Simulation summary

## CoPt3Ni2 (space group C2/m)
BEEF-vdW results
mean density of states in a window of roughly ±0.4 eV centred on EF: 1.284 states/eV per atom
spin polarization near the Fermi level: -47.58 %
highest spin magnetic moment among all atomic sites: 1.952 Bohr magnetons

## β2-Na2ThF6, S incorporated on the F sublattice (3-fold site), 1 out of 18
r2SCAN results
total spin magnetic moment of the cell: 1 Bohr magnetons
highest spin magnetic moment among all atomic sites: 0.729 Bohr magnetons

## CoPtNiSi3 (space group R3m), neutral Pt monovacancy, 24-atom supercell, elemental reference states
r2SCAN+rVV10 results
remark: doubtful: it includes the strain energy of another functional's geometry
E_form: 2.0 eV

## V15Pt (space group Pm-3m), neutral Pt antisite on the vanadium site (site 1 of 4), 32-atom supercell
HSE06 results
mean density of states in a window of roughly ±0.4 eV centred on EF: 0.875 states/eV per atom

## Ti6FeIn2 (space group P-62m)
r2SCAN results
cell length a: 7.634 angstrom
unit cell dimension c: 3.127 angstrom

## VPt2SSe5 (space group Cm), sheet, 1 layer
HSE06+D3(BJ) results
magnetic moment per atom: 0.1 μB/atom

## Ta3NbS10 (space group P1)
PBEsol results
remark: doubtful: the gap is so narrow that the bands may be inverted
effective mass of electrons: 0.50 m_0

## Rh3InGaS2 (space group R-3m)
mBEEF results
atomic volume: 17 A^3/atom